r²SCAN+SOC gives the (11-20) surface of MgSnF6 in R-3 (5.3 Å film) (remark: doubtful: it includes the strain energy of another functional's geometry) an E_surf of 0.60 J m⁻².
WC predicts that the (100) surface of TlGaSe2 in I4/mcm (15.9 Å film) (remark: doubtful: it includes the strain energy of another functional's geometry) has an E_surf of 0.24 J m⁻².
HSE06 predicts that the (010) surface of Zr2Pt2Ga in C2/c (5.6 Å film) (remark: doubtful: it includes the strain energy of another functional's geometry) has an E_surf of 1.78 J m⁻².
r²SCAN predicts that the (11-20) surface of Pd2AgCuIn in R3m (4.3 Å film) has an E_surf of 1.11 J m⁻².